DFT results

tetragonal LaNb2Al4 (No. 139), (100)-oriented surface, thickness t = 7.0 Å by HSE03 -> mean density of states in a window of roughly ±0.2 eV centred on EF 0.577 states/eV per atom
hexagonal TaWC2 (No. 187) by HSEsol -> mean density of states in a window of roughly ±0.2 eV centred on EF 0.347 states/eV per atom
rhombohedral V6Au (No. 148), (10-10)-oriented surface, thickness t = 16.1 Å by PBEsol -> mean density of states in a window of roughly ±0.2 eV centred on EF 1.087 states/eV per atom
rhombohedral Rh3Sn4 (No. 166), (10-11)-oriented surface, thickness t = 10.5 Å by SG4 -> mean density of states in a window of roughly ±0.2 eV centred on EF 0.566 states/eV per atom
La2Pd6P (R-3m) by r2SCAN -> mean density of states in a window of roughly ±0.2 eV centred on EF 0.519 states/eV per atom
orthorhombic PuPt (No. 63) by LDA -> mean density of states in a window of roughly ±0.2 eV centred on EF 3.839 states/eV per atom, mean Fermi velocity ⟨vF⟩ 0.961 10⁵ m/s, spin polarization P close to the Fermi level 86.83 %, maximum site-projected spin moment 4.762 Bohr magnetons
trigonal Ni3Au2CuSn6 (No. 162), (10-10)-oriented surface, thickness t = 18.3 Å by N12 -> mean density of states in a window of roughly ±0.2 eV centred on EF 0.513 states/eV per atom
WMo, thin (111)-oriented layer, ~7 Å thick, outermost W replaced by Nb by PBEsol -> mean density of states in a window of roughly ±0.2 eV centred on EF 0.800 states/eV per atom
cubic SrLaAuGe (No. 216), (110)-oriented surface, thickness t = 7.9 Å by WC -> mean density of states in a window of roughly ±0.2 eV centred on EF 0.266 states/eV per atom
tetragonal LaSnSe (No. 129), (100)-oriented surface, thickness t = 8.4 Å by r2SCAN -> mean density of states in a window of roughly ±0.2 eV centred on EF 0.350 states/eV per atom
tetragonal SrCa2Ga2 (No. 139), (100)-oriented surface, thickness t = 9.7 Å by HSE06 -> mean density of states in a window of roughly ±0.2 eV centred on EF 0.606 states/eV per atom
cubic TiTaNbRh (No. 216), (110)-oriented surface, thickness t = 8.9 Å by HSEsol -> mean density of states in a window of roughly ±0.2 eV centred on EF 0.677 states/eV per atom